NbW$_{5}$ in P4/mmm, tetragonal by DFT (PBEsol) → atomic volume 16.0 Å³ per atom